According to LDA, wurtzite magnesium monoxide (space group P6<sub>3</sub>mc, No. 186) has an energy relative to the rock-salt phase of 138.8 meV per atom.
According to PBEsol, hafnium(III) nitride (HfN) (space group P6<sub>3</sub>mc, No. 186) (remark: doubtful: it includes the strain energy of another functional's geometry) has an energy relative to the rock-salt phase of 512.4 meV per atom.
At the LDA level, germanium(II) sulfide (GeS) (space group P6<sub>3</sub>mc, No. 186) (remark: doubtful: it includes the strain energy of another functional's geometry) shows an energy relative to the rock-salt phase of 194.6 meV per atom.
According to WC, WC-type vanadium(III) nitride (space group P-6m2, No. 187) (remark: doubtful: it includes the strain energy of another functional's geometry) has an energy relative to the rock-salt phase of -201.1 meV per atom.
According to revPBE, lutetium monosulfide (LuS) (space group P6<sub>3</sub>mc, No. 186) (remark: doubtful: it includes the strain energy of another functional's geometry) has an energy relative to the rock-salt phase of 415.7 meV per atom.
According to PBEsol, B2 caesium chloride has an energy relative to the rock-salt phase of 12.01 meV per atom.
According to PET-OMat-S+D3(BJ) (machine-learned potential), aluminium nitride (AlN) (space group P-6m2, No. 187) has an energy relative to the rock-salt phase of 623.5 meV per atom.
According to LAK, layered hexagonal scandium(III) nitride (initially wurtzite) has an energy relative to the rock-salt phase of 93.18 meV per atom.
According to LDA, PbSe (space group I4/mmm) has an energy relative to the rock-salt phase of 1.35 meV per atom.
According to AM05, AgCl (space group P63mc) (remark: doubtful: it includes the strain energy of another functional's geometry) has an energy relative to the rock-salt phase of -28.66 meV per atom.
According to PBEsol, zincblende strontium monoxide has an energy relative to the rock-salt phase of 183.2 meV per atom.
According to SCAN, alpha-germanium(II) selenide (space group Pnma, No. 62) (remark: doubtful: it includes the strain energy of another functional's geometry) has an energy relative to the rock-salt phase of -7.22 meV per atom.